Mo (molybdenum) [Im-3m], Ca substituting for Mo at the (112) coherent twin boundary by PBEsol on r2SCAN geometries (remark: not checked against measurements) => E$_{seg}$ at the site nearest the fault plane, negative for binding -0.075 eV, minimum segregation energy among sites near the fault, negative if attractive -0.130 eV
polar orthorhombic (Pca21) Hf0.5Zr0.5O2 with Ta on 3.12% of the cation sites and N on 1.56% of the anion sites, stress-free, one quasi-random Zr16Hf15TaO63N cell, uniform polarization reversal through the tetragonal structure by r2SCAN+rVV10 (remark: this method missed its lab check; real films switch at far lower fields) => intrinsic coercive field from the maximum slope of the switching path, forward 13.9 MV/cm, backward intrinsic coercive field (maximum-slope estimate from the switching path) 14.8 MV/cm